Simulation summary

1. intermediate in the aqueous oxidation of the Ge-Si bond of GeH2(SiH3)-SiH3 (a cluster model of SiGe) by HO2⁻, 2 further explicit waters, etchant at 1 mol/L, multistep oxidation; at this point: with the bond whole: B3LYP-D4/C-PCM interatomic distance r(Ge-Si) for the bond to the departing group 2.592 Å
2. the gas-phase dissociative electron attachment e⁻ + TiHF2 → TiF2⁻ + H: B2GP-PLYP-D3(BJ)//ωB97X-D3(BJ) (remark: not checked against measurements) minimum energy thermochemically required for the reaction at 0 K 1.69 eV
3. gaseous ZrCp(NH2)2, name: diamido(cyclopentadienyl)zirconium: r2SCAN-D4//ωB97X-D3(BJ) (remark: not checked against measurements) IP_vert 5.66 eV, adiabatic IE 5.60 eV
4. gaseous Ta(N(CH3)2)4(SiH3): ωB97X-D3(BJ) magnitude of the dipole moment 3.76 D
5. amorphous In-Ga-O with In:Ga = 2:1, Ga atom (bonded to 5 O; to 4 O without the defect; 3.87 Å from the defect) at interstitial H (charge -1; as H on metal; nearest metals In at 1.8 Å, In at 2.2 Å, Ga at 2.3 Å, In at 2.6 Å and Ga at 3.5 Å): r2SCAN (remark: not checked against measurements; a learned potential made the glass; usually not the lowest form at this charge; without the cell's charged background, about 0.2 eV higher per unit of positive charge; with the core hole its sign may differ) Ga 1s binding energy shift in the initial-state approximation, relative to the Ga mean in the pristine film 0.02 eV, initial-state ΔBE(Ga 1s) vs. the same atom without the defect 0.04 eV
6. amorphous In-Ga-Zn oxide (In:Ga:Zn = 10:1:1), In atom (with a share of the trapped electrons; neighbours O at 2.20, 2.20, 2.25 and 2.31 Å; nearest metal In at 2.99 Å; 1.68 Å from the defect) at an O vacancy (charge 0; the missing O was bonded to 3 In; nearest metals In at 1.7 Å, In at 2.1 Å, In at 2.1 Å, In at 3.1 Å and In at 3.6 Å): r2SCAN (remark: not checked against measurements; a learned potential made the glass; with the core hole its sign may differ) In 1s binding energy shift in the initial-state approximation, relative to the In mean in the pristine film 0.58 eV, initial-state ΔBE(In 1s) vs. the same atom without the defect 0.46 eV
7. amorphous In-Zn oxide (In:Zn = 2:1), In atom (neighbours O at 2.12, 2.14, 2.14, 2.14 and 2.18 Å; nearest metal Zn at 3.18 Å; 4.81 Å from the defect) at an O vacancy holding one H (charge 0; as H on metal; the missing O was bonded to 2 In and 1 Zn; nearest metals In at 2.0 Å, In at 2.0 Å, Zn at 3.0 Å, Zn at 3.3 Å and In at 3.7 Å): LAK on r2SCAN geometries (remark: not checked against measurements; a learned potential made the glass; it may ionize in a larger cell; the isotropic part lacks core polarization; this form is never the stable one in HSE06) isotropic part of the ¹¹⁵In hyperfine tensor 52.0 MHz, principal hyperfine parameter A_ii of ¹¹⁵In (smallest in magnitude) 51.4 MHz, ¹¹⁵In A-tensor principal value (middle by absolute value) 51.7 MHz, ¹¹⁵In hyperfine interaction along the principal axis of strongest coupling 53.0 MHz
8. Cu2As (space group P4/nmm), r2SCAN structure: LAK + Boltzmann transport with a constant mean free path (remark: the same calculation in r2SCAN missed its lab check) ordinary R_H at 295 K (H ∥ a, low-field limit, negative if electron-like) 0.408 ×10⁻¹⁰ m³/C, ordinary part of the weak-field Hall coefficient at 295 K for H//c (R_H < 0 if electron-like) 1.61 ×10⁻¹⁰ m³/C, ordinary R_H at 295 K (low-field limit, directional average, negative if electron-like) 0.808 ×10⁻¹⁰ m³/C
9. low-density a-InGaZnO4 (ρ = 5.53 g/cm³), O atom (bonded to 2 In and 1 Zn; to 3 In and 1 Zn without the defect; 3.77 Å from the defect) at an O vacancy holding one H (charge -1; as H on metal; the missing O was bonded to 2 In and 1 Ga; nearest metals In at 1.9 Å, Ga at 1.9 Å, In at 2.1 Å, Zn at 3.9 Å and Zn at 3.9 Å): r2SCAN (remark: such values missed their lab check; a learned potential made the glass; metals trap two of the electrons, and in HSE06 such forms are almost never as stable as charge +1) oxygen-17 quadrupolar coupling C_Q 5.65 MHz, asymmetry parameter η of the electric field gradient tensor 0.19
10. NiSi (space group Pnma, No. 62), unsupported (010) film with a thickness of 1.17 nm, made, 7 atomic layers, with 3.5 H atoms/nm² adsorbed in an ordered layer on the top face: r2SCAN optimized spacing between layers 1 and 2, counted from the top surface 1.528 Å, optimized spacing between layers 2 and 3, counted from the top surface 1.655 Å, optimized spacing between layers 3 and 4, counted from the top surface 1.660 Å
11. SiHCl3 on Si-terminated NbSi2(10-12): optB88-vdW//rev-vdW-DF2 (remark: the same calculation in rev-vdW-DF2 missed its lab check on binding energies; some starts fell apart, so it may be short-lived) free energy of adsorption with harmonic vibrational contributions at 200 °C and 10 Pa 0.69 eV, free energy of adsorption with harmonic vibrational contributions at 300 °C and 10 Pa 0.92 eV, free energy of adsorption with harmonic vibrational contributions at 400 °C and 10 Pa 1.15 eV
12. CsCl-type RuAl, substitutional cobalt on the ruthenium site (Co_Ru): RPBE (remark: not checked against measurements) isotropic elastic dipole (positive for lattice expansion) -3.8 eV
13. PCl3(ads) on clean Mo(110), coverage 0.89 per nm², reacted: split into P (on Mo) and 3 × Cl (on Mo), 3 P-Cl bonds opened: vdW-DF2 (remark: the same calculation in r2SCAN+rVV10 missed its lab check) energy of reactive adsorption from the gas phase, negative for exothermic adsorption -6.98 eV
14. quartz (SiO2) (space group P3_221, No. 154), fluorine-tin pair (F_O–Sn_Si), charge +1, C1 symmetry: PBEsol at r2SCAN's lattice d(F–Si) at the defect 1.597 Å
15. amorphous In-Ga-Zn-O (In:Ga:Zn = 1:2:1), O atom (bonded to 2 Ga and 1 Zn; 2.75 Å from the defect) at an O vacancy (charge 0; the missing O was bonded to 1 In, 2 Ga and 1 Zn; nearest metals Ga at 1.6 Å, In at 1.7 Å, Ga at 2.5 Å, Zn at 2.6 Å and In at 3.8 Å): LAK on r2SCAN geometries (remark: such values missed their lab check; a learned potential made the glass) oxygen-17 quadrupolar coupling C_Q 4.77 MHz
16. the gas-phase dissociation Nb(NEt2)2 → Nb(NEt2) + NEt2: B2GP-PLYP-D3(BJ)//ωB97X-D3(BJ) (remark: not checked against measurements) bond dissociation energy at 0 K 3.84 eV